Computed values

M-type gadolinium orthotantalate / r2SCANh / calculated widest band gap in the vicinity of the Fermi level: 5.329 eV / calculated gap between the highest occupied and lowest unoccupied levels: 5.329 eV / highest spin magnetic moment among all atomic sites: 6.942 μB
GaInNiFe₄ (space group Cm) / GGA-PBEsol / average DOS within approximately ±0.4 eV of the Fermi level: 0.591 states/eV per atom / near-EF spin polarization: -6.09 % / highest spin magnetic moment among all atomic sites: 2.328 μB / mixing energy relative to Fe₄NiGa₂ and Fe₄NiIn₂ in the R-3m structure: 18.00 meV/atom
ZrTeS4 (space group C2/m) / rVV10 / B0: 36 GPa
Nb2Te3 (space group P21/m) / GGA-PBEsol / lowest ω_opt(Γ) (< 0 if imaginary): 67.84 cm⁻¹